1. Rh2Ge3 (C2/m): r2SCAN meta-GGA interband ε2 (3 eV) 15, interband ε2 (5 eV) 13